| crystal | system | theory | remark | result |
|---|---|---|---|---|
| interstitial V in amorphous Ta2N | inserted into the largest voids, then relaxed, average over sites | r2SCAN | this method missed its lab check; a learned potential made the glass; the glass settled further at some sites; single hops understate the barrier to diffusion | energy barrier of the most facile single hop 1.60 eV; saddle-point energy of the lowest-barrier hop relative to bulk V 1.25 eV |
| amorphous Ga-Zn oxide (Ga:Zn = 2:1) | O atom (bonded to 3 Ga; 2.65 Å from the defect) at an O vacancy holding two H (charge +2; as one H on metal and a hydroxyl; the missing O was bonded to 2 Ga and 1 Zn; nearest metals Zn at 1.7 Å, Ga at 1.8 Å, Ga at 3.1 Å, Ga at 3.3 Å and Ga at 3.3 Å) | LAK on r2SCAN geometries | such values missed their lab check; a learned potential made the glass; includes a lasting rearrangement of the glass | ¹⁷O C_Q 5.03 MHz |
| wurtzite-type AlN(0001) capacitor with Ti-terminated TiN(111) electrodes at zero bias | 8 cation planes thick, rock-salt TiN strained to fit the film, abrupt single-domain model, with 1/3 N added for each outermost cation at its top interface, polarized away from the top interface | RPBE on r2SCAN+rVV10 geometries | not checked against measurements | out-of-plane internal field E_int in the film (positive if parallel to the polarization) -2.4 MV/cm |
| rutile GeO2, clean (110) surface | ordered monolayer of the alcohol C4H10O (R-OH → RO* + H*, R = butyl, H* on a surface anion), coverage 4.2 molecules nm⁻², 3 per surface cell | rev-vdW-DF2 | sensitive to the slab's thickness; protons moved, so the layer isn't quite the equation's product | number of gauche defects in the tails 0 per cell; mean molecule–substrate bond count 1 per molecule; mean molecule–substrate oxygen–germanium bond distance 1.93 angstrom |
| a free-standing (111) film of 6 cation layers cut from monoclinic (P21/c) Hf0.5Zr0.5O2 | Hf and Zr in alternate planes, bare, doped with 1 Si for Hf per 49 Å² cell, dopants in the outermost cation layer | LDA on r2SCAN+rVV10 geometries | the same calculation in r2SCAN+rVV10 missed its lab check; includes a lasting rearrangement of the host | seg. energy vs. mid-slab position (negative = favourable) -1.984 eV per Si |
| amorphous SiO2 with 4.1 OH per nm² | Al atom (in AlBr; bonded to Br, and to 3 O of the surface) of the adsorbed product of the step O-H* + O-AlBr2* → (O)2AlBr* + HBr (earlier: AlBr3 monomer binds at O-H and loses Br as HBr), coverage 0.69 per nm² | HSE06 ΔSCF on r2SCAN+rVV10 geometries | not checked against measurements; one small patch, and a learned potential made the glass; the surface is metastable, as it has a lower form; the product may have lower forms | Al 2p3/2 BE shift from Al with 3 bonded Br neighbors in AlBr3 vapor -1.39 eV |
| the transition state for diffusion of S into the Pd(100) surface | 1.6 S atoms/nm², between its most stable site on the surface and that up to 2.15 Å deep | rev-vdW-DF2 | the saddle leads back to the surface on both sides, so it isn't this hop's and may be wrong | host-lattice strain energy 0.08 eV |
| a single Nb adatom on TiN(111), with a full layer of O in the places of the next N | - | r2SCAN+rVV10 | this method missed its lab check on metal adatoms; an idealized termination | E_ad, free-atom reference (negative for exothermic adsorption) -4.951 eV |
| single Li adatom on free-standing pristine monolayer 1H-WSe2 under 6% biaxial tensile strain | - | RPBE on r2SCAN+rVV10 geometries | the same calculation in r2SCAN+rVV10 missed its lab check | E_ads at the most favorable site, referenced to the isolated atom, positive for binding 1.55 eV; E_TS − E_free atom for penetration through the sheet 0.70 eV |
| GB diffusion of H in the Σ5 (310)[001] symmetric tilt GB of fcc Al | - | r2SCAN | this method missed its lab check | interstitial H migration energy along [001] 0.28 eV; interstitial H migration energy along [1-30] 0.33 eV |
| the aqueous oxidation of the Si-Ge bond of SiH2(GeH3)-GeH3 (a cluster model of SiGe) by H2O2 | 6 further explicit waters, etchant at 1 mol/L, an alternative to the lowest path found, one-step oxidation | ωB97M-V/SMD//B3LYP-D4 | this method missed its lab check; a structure keeps a stray imaginary mode; ωB97M-V's barriers for Ge and SiGe are far above those from measured etch rates | ΔG‡(25 °C, largest rise from reactants or any earlier minimum) 132.3 kJ mol⁻¹ |
| clean GaN(10-10) | ordered monolayer of the alcohol C10H5F17O (R-OH → RO* + H*, R = 1H,1H,2H,2H-perfluorodecyl, H* on a surface anion), coverage 2.03 molecules nm⁻², 1 per surface cell | optB88-vdW on rev-vdW-DF2 geometries | not checked against measurements | energy change per molecule on reaction of the gas with the uncoated surface (negative if energy is released) -3.71 eV |